Calculated properties

According to DFT-r2SCAN, TiTaCo2AlNi3 (Pmm2) (remark: doubtful: it includes the strain energy of another functional's geometry) has an energy of mixing ΔE<sub>mix</sub> (reference states: TiTaCo<sub>2</sub>Al<sub>4</sub> and TiTaCo<sub>2</sub>Ni<sub>4</sub>, both in space group Pmm2) of -24.68 meV atom⁻¹.